DFT results

crystal  system  functional  remark  result
the reaction (EtCp)* + O* → cyclo[C(CH2CH2)CHCHCHCH]* + OH* on Ru(10-11)  -  rev-vdW-DF2  not checked against measurements  reaction energy (each species adsorbed separately) 0.28 eV
a-Al2O3 slab with 7.2 surface OH per nm²  reaction O-[C4H12NSi]* + Mo(NMe2)4 → O-Mo(NMe2)3* + [C4H12NSi]NMe2 (Mo(NMe2)4 = tetrakis(dimethylamido)molybdenum) at a full inhibitor layer of bis(dimethylamino)dimethylsilane (bound by SiMe2(NMe2)2 + H* → SiC4H12N* + C2H7N; 1.8 per nm²), less one molecule per cell,, supercell area of 1.11 nm²  HSE06-D3(BJ)//r2SCAN+rVV10  not checked against measurements; one patch of a glass that a learned potential made; the slab has a lower form  reaction energy (from the separated reactants to the adsorbed products) 0.79 eV; reaction energy (from the separated reactants to the separated products) 0.56 eV
a-SiO2 slab with 4.1 surface OH per nm²  reaction O-[C5H15N2Si]* + Hf(NMe2)4 → O-Hf(NMe2)3* + [C5H15N2Si]NMe2 (Hf(NMe2)4 = tetrakis(dimethylamido)hafnium) at a full inhibitor layer of tris(dimethylamino)(methyl)silane (bound by SiMe(NMe2)3 + H* → SiC5H15N2* + C2H7N; 1.4 per nm²), supercell area of 1.45 nm²  rev-vdW-DF2//r2SCAN+rVV10  not checked against measurements; one patch of a glass that a learned potential made; the slab has a lower form  reaction energy (from the separated reactants to the adsorbed products) 0.04 eV
adsorbed Si2H6 + adsorbed Br → adsorbed SiH3SiH2 + adsorbed HBr on Si-terminated Mo3Si(110)  -  rev-vdW-DF2  not checked against measurements; an adsorbate has partly split  reaction energy (each species adsorbed separately) 0.57 eV
Cl-covered Au(111) (0.9 Cl atoms per nm² on the terrace)  etch step *AuCl + *Cl → AuCl2(g) (the Au is an adatom, and takes Cl from the terrace), cell area 1.16 nm²  r2SCAN+rVV10  not checked against measurements; the open-shell product is less sure  reaction energy (to the separated products) 2.56 eV; desorption energy of the gaseous product 2.99 eV
β-Ga2O3 (010), clean surface  ligand transfer O* + Hhfac → O-H* + hfac*, which hands hfac to a top Ga atom (originally bonded to 3 O), cell area 1.37 nm²  ωB97M-V//r2SCAN+rVV10  not checked against measurements; the surface is metastable, as it has a lower form  reaction energy (from the separated reactants to the product) -3.08 eV; reaction energy (from the separated reactants to the product, in the surface's lowest form found) -3.26 eV
Cl-covered W(110) (3.5 Cl atoms per nm² on the terrace)  etch step *WCl3 + *Cl → WCl4(g) (the W is an adatom, and takes Cl from the terrace), cell area 1.13 nm²  r2SCAN+rVV10  not checked against measurements; a structure isn't fully relaxed  reaction energy (to the adsorbed products, before desorption) 0.52 eV
SiBrCl2* dissociation to SiCl2* and Br* on C54-phase TiSi2(131) with mixed Si/Ti termination (indexed with a < b < c)  -  optB88-vdW//rev-vdW-DF2  not checked against measurements  reaction energy (each species adsorbed separately) -1.09 eV
Al(CH3)3(a) + RhCl(CO)2(a) → Al(CH3)3Cl(a) + Rh(CO)2(a) on a Rh(111) surface  -  rev-vdW-DF2  this method puts whole depositions too far uphill; a pose with a barely broken bond is lower  reaction energy (each species adsorbed separately) 1.08 eV
clean NiSi(010) (Pnma setting, b the shortest axis)  reaction [C4H9S]* + HfCl4 → Cl* + [C4H9S]HfCl3* at a full inhibitor layer of butanethiol (bound by BuSH → C4H9S* + H*; 4.4 per nm²), supercell area of 1.13 nm²  optB88-vdW//r2SCAN+rVV10  not checked against measurements; other bonds change too; the slab has a lower form  reaction energy (from the separated reactants to the adsorbed products) -0.91 eV; reaction energy (from the separated reactants to the separated products) 1.40 eV
CHNH2* → CHNH* + H* on the Al-terminated Al3Ta(110) surface  -  optB88-vdW//rev-vdW-DF2  not checked against measurements  reaction energy (each species adsorbed separately) 0.11 eV
bare Si(100), with buckled dimers (p(2×2))  etch step CHF3(g) → CHF2 (on 1 Si) + F (on 1 Si) (CHF3 breaking its C-F bond), 1.18 nm² cell  rev-vdW-DF2//r2SCAN+rVV10  not checked against measurements; its electronic state is in doubt  reaction energy (from the separated reactants to the product, at the best site found) -2.45 eV
the reaction H2O* + O* → 2 OH* on Si-terminated Mo5Si3(110)  -  rev-vdW-DF2  not checked against measurements  reaction energy (each species adsorbed separately) -0.36 eV
the reaction MoF* → Mo* + F* on Si-terminated hexagonal MoSi2(10-11)  -  RPBE//rev-vdW-DF2  this method puts whole depositions too far uphill  reaction energy (each species adsorbed separately) 0.76 eV
the reaction CH3C(C)(CH3)NH2* → CH3C(C)CH3* + NH2* on Mo(110)  -  RPBE//rev-vdW-DF2  not checked against measurements  reaction energy (each species adsorbed separately) -0.59 eV
elementary step Ti(NH3)Br* → Ti(NH3)* + Br* at the N/Ti-terminated (100) surface of TiN  -  rev-vdW-DF2  this method puts whole depositions too far uphill  reaction energy (each species adsorbed separately) 1.10 eV
Cu2O(100) with 5.6 bridging OH per nm² (a model of copper's native oxide)  reaction C6H6N* + H2O → aniline + OH* at a full inhibitor layer of aniline (bound by aniline + OH* → C6H6N* + H2O; 4.2 per nm²), 1.43 nm² cell  optB88-vdW//r2SCAN+rVV10  r2SCAN+rVV10 missed its lab check on layers' densities and losses; the gaseous product is hardly bound there  reaction energy (from the separated reactants to the adsorbed products) 0.77 eV
elementary step CH3CH* + O* → CH3C* + OH* on Co(0001)  -  RPBE//rev-vdW-DF2  not checked against measurements  reaction energy (each species adsorbed separately) -0.29 eV
F-covered Al(111) (8.2 F atoms per nm² on the terrace)  etch step *AlF + *F → AlF2(g) (the Al is an adatom, and takes F from the terrace), cell area 1.10 nm²  rev-vdW-DF2//r2SCAN+rVV10  not checked against measurements; other bonds change too; the initial surface has a lower form  reaction energy (to the adsorbed products, before desorption) -1.73 eV
elementary step SiH4(ads) + Cl(ads) → SiH3(ads) + HCl(ads) on tetragonal WSi2(112) with Si termination  -  rev-vdW-DF2  not checked against measurements  reaction energy (each species adsorbed separately) 0.68 eV
reaction NiCl2* + SiH3* → NiCl* + SiH3Cl* on Ni-terminated δ-Ni2Si(100) (axes b < a < c)  -  optB88-vdW//rev-vdW-DF2  this method puts whole depositions too far uphill  reaction energy (each species adsorbed separately) 0.33 eV
surface reaction C2(ad) → 2 C(ad) on the (Hf,N)-terminated HfN(100) slab  -  RPBE//rev-vdW-DF2  not checked against measurements; the program warned about an electronic state  reaction energy (each species adsorbed separately) 1.67 eV
reaction Ti(CH3)2Cp2* + H* → Ti(CH3)Cp2* + CH4* on Al-terminated Al3Ti(110)  -  optB88-vdW//rev-vdW-DF2  this method puts whole depositions too far uphill  reaction energy (each species adsorbed separately) -0.82 eV
dissociation of H from adsorbed AlH2(N(CH3)2), leaving AlH(N(CH3)2)* with H* also adsorbed, on the Al/Ni-terminated (110) facet of NiAl  -  optB88-vdW//rev-vdW-DF2  this method puts whole depositions too far uphill  reaction energy (each species adsorbed separately) 0.01 eV